crystal; case; theory; remark; E_ads before reaction (negative = bound) [eV]; E(separated products) − E(separated reactants) [eV]; net energy change for adsorption plus surface reaction, starting from separated reactants and excluding product desorption [eV]; desorption energy E_des of the gaseous product [eV]
OH-terminated α-cristobalite SiO2(101) with 4.9 OH nm⁻² as single silanols; "reaction O-SiH3* + MeOH → O-SiH2(OMe)* + H2 (co-reactant's ligand exchange; following O-H* + SiH3(NiPr2) → O-SiH3* + HNiPr2; the grafted Si is bonded to one O of the surface), lateral cell size 1.63 nm²"; HSE06-D3(BJ)//r2SCAN+rVV10 with a CCSD(T) cluster correction; not checked against measurements; -0.74; -1.27; -1.34; 0.07